[WC] anatase HfO2 (I41/amd), neutral Hf vacancy, 30-atom cell: net spin magnetisation per cell = 4 Bohr magnetons, max. atomic spin moment ms = 0.398 Bohr magnetons
[r2SCAN] Cu2Sb (No. 129), Pb at the Sb position, Pb doping level: 25%: density of states within about 0.4 eV of the Fermi energy = 0.296 states/eV per atom
[LDA] Ta2O5 (Cmmm), P substituting for O (site 1 of 3), 1 in 20: cell parameter a = 3.840 angstrom, b lattice parameter = 12.89 angstrom, c lattice constant = 3.912 angstrom, average nearest-neighbor distance at the 2-coordinate dopant site = 2.012 angstrom, ΔV_atom/V_atom = 1.614 %
[PBE] C2CrTa (No. 174): density of states within about 0.4 eV of the Fermi energy = 0.462 states/eV per atom